Crystal, System, Theory, Remark, VBM depth below vacuum [eV]
WSTe, "two-dimensional structure, biaxial strain ε∥ = -0.5%", PBEsol, doubtful, 4.4
Bi2S3, "sheet, on the lattice of Bi2Se3", HSE06@PBE, -, 6.3
GeSb2Te4, two-dimensional structure, WC, doubtful, 5.1
SnMgO2, "sheet, +1% biaxial strain in its plane", r2SCAN, -, 5.4
WS2, two-dimensional structure, PBE, -, 5.6
CdI2, sheet, r2SCAN, -, 6.7
Ga2In4Se5S, "two-dimensional structure, biaxial strain ε∥ = +1.5%", PBE+D3, doubtful, 5.7
In5GaTe2Se4, "sheet, -3% biaxial strain in its plane", LAK, doubtful, 5.3